First-principles data

MACE-MPA-0 (machine-learned potential) run on Ti2MoWCo6Pt6 in I-42m finished: bulk modulus B_0 = 226 GPa
HSE06 hybrid DFT run on Ba3WO5Cl2 in P21/m, neutral interstitial Cu atom (Cu_i), 44 atoms/cell finished: calculated largest E_g near the Fermi energy = 3.455 eV, calculated highest occupied to lowest unoccupied eigenvalue gap = 1.499 eV, total spin magnetic moment of the cell = 1 Bohr magnetons, maximum local spin moment = 0.407 Bohr magnetons
vdW-DF-C09 run on Li10ZnAgCu2 in C2 finished: heat of formation = 0.0 eV/atom
r2SCAN meta-GGA run on BaSr2O3 (100) in Immm, 7.4-Å-thick slab finished: E_surf = 1.0 J/m^2
vdW-DF-cx run on HfNb2Si2, film with its surfaces parallel to the (100) planes, thickness: approx. 10 Å, indexing: ordered cell, substitution: Ti for outermost Nb finished: net magnetization = 0.0 Bohr magnetons per atom
rVV10 run on Zr5P2Se4 in C2/m, neutral P self-interstitial (P_i), 33 atoms/cell finished: maximum host-atom displacement Δr_max = 0.185 Å
HSE06 hybrid DFT run on BaCaRuAlO6 in F-43m (remark: not the ground state) finished: bulk modulus B_0 = 185 GPa
HSE06 hybrid DFT run on K2SrCd2O4 in C2/m finished: cell length a = 12.64 Å, b-axis lattice constant = 3.740 Å, unit cell dimension c = 9.057 Å, mass density = 4.441 g cm⁻³, mean NN distance = 2.295 Å, angle β between the conventional lattice vectors a and c = 127.5 °
GGA-PBEsol run on zinc-blende gallium antimonide in F-43m, substitutional Te on the Sb site (Te_Sb), 1/16 substitution (remark: doubtful) finished: substitution energy = 0.3 eV
BEEF-vdW run on Ca2MnI6 in R-3, nanosheet, 1-layer slab finished: net magnetization = 0.6 Bohr magnetons per atom
r2SCAN meta-GGA run on Si4CGe3 in P3m1, (11-20) surface, 7.4 Å film finished: E_surf = 0.6 J/m^2
r2SCAN+SOC run on AuCu2GaS4 in I-42m, neutral S self-interstitial (S_i), 32-atom cell, chemical potentials of the pure elements (remark: doubtful: it includes the strain energy of another functional's geometry) finished: E_f = 1.3 eV
PET-OMat-S (machine-learned potential) run on TaW3S4Se4 in Imm2, neutral Ta self-interstitial (Ta_i), 24-atom cell, chemical potentials of the pure elements (remark: doubtful: it includes the strain energy of another functional's geometry) finished: E_f = 1.2 eV
GGA-PBEsol run on Mn2Fe3Pd in C2/m (remark: doubtful) finished: aggregate compressional wave velocity V_P = 6.016 km/s, v_t (polycrystal) = 3.595 km/s, Debye temperature derived from elastic moduli = 526.9 K
HSE06 hybrid DFT run on Fr2HgF2Cl2 in I4/mmm, (100) surface, 9.9 Å film finished: mean NN distance = 2.578 Å, slab thickness between the outermost nuclei = 7.627 Å, minimum atomic pair distance r_min = 2.350 Å
GGA-PBEsol run on LiAlO2 in I41/amd, (110) surface, 8.2 Å film finished: valence band maximum below the vacuum level = 5.8 eV
AM05 run on Mg4Pd2GaAl in P-6m2, Pt substituting for Pd (next to 3 Al and 8 Mg), 1 in 8 (remark: doubtful) finished: density of states within about 0.4 eV of the Fermi energy = 0.277 states/eV per atom
GGA-PBEsol run on PdAu8, film with its surfaces parallel to the (110) planes, approx. thickness: 12 Å, orientation: {100} (parent cubic basis), substitution: Pt for outermost Au finished: workfunction = 5.9 eV
BEEF-vdW run on Ti2MnIr2CoAl2 in P-4m2, substitutional Zn on the Mn site (Zn_Mn), 1/4 substitution (remark: doubtful) finished: density of states within about 0.4 eV of the Fermi energy = 0.429 states/eV per atom, electron spin polarization in an energy window around E_F = 58.94 %, total spin magnetic moment of the cell = 1.102 Bohr magnetons, maximum local spin moment = 1.814 Bohr magnetons
GGA-PBEsol run on Sr2P (001) in Fd-3m, 9.3-Å-thick slab finished: density of states within about 0.2 eV of the Fermi energy = 0.612 states/eV per atom
DFT-LDA run on LiBC in P63/mmc, Ge substituting for B, 1 in 18 (remark: doubtful: it includes the strain energy of another functional's geometry) finished: substitution energy = 4.0 eV
GGA-PBEsol run on Al2V2O7 in C2/c, neutral vanadium vacancy (Vac_V), 44-atom cell, chemical potentials of the pure elements finished: E_f = 5.0 eV
GGA-PBEsol run on BaSr8Ca4 in I4/m finished: lowest ω_opt(Γ) (< 0 if imaginary) = 36.38 cm-1
GGA-PBEsol run on Si2CGe (010) in Cm, 5.0-Å-thick slab finished: E_surf = 1.2 J/m^2
GGA-PBEsol run on ErPd2Sn, film with its surfaces parallel to the (110) planes, around 9 angstroms thick, outermost erbium swapped out for yttrium finished: workfunction = 3.4 eV
GGA-PBEsol run on CoCuAl in P21/m finished: calculated electronic band gap = 0.0 eV
GGA-PBEsol run on NbCrNi14 in P4/mmm, neutral Ni vacancy (V_Ni) (site 2 of 5), 32 atoms/cell finished: mean outward NN displacement Δr around the defect = -0.022 Å, maximum host-atom displacement Δr_max = 0.046 Å
PET-MAD-S 1.6 (machine-learned potential) run on Sr4LiAg3Te4F4 in I-42m finished: atomic volume = 23 Å³ per atom
HSE06 hybrid DFT run on ScPdAu4, (010) film, about 9 Å thick (on the ordered crystal's own axes), with Zn for the outermost Au finished: density of states within about 0.2 eV of the Fermi energy = 0.394 states/eV per atom
r2SCAN meta-GGA run on ZrTi4Ir (010) in C2/m, 4.5-Å-thick slab finished: workfunction = 4.1 eV
GGA-PBEsol run on Cr8Ru5 in R-3m finished: bulk modulus B_0 = 294 GPa
r2SCAN meta-GGA run on Hf2GeN (11-20) in P63/mmc, 8.0-Å-thick slab finished: mean NN distance = 2.292 Å, slab thickness between the outermost nuclei = 6.390 Å, minimum atomic pair distance r_min = 2.080 Å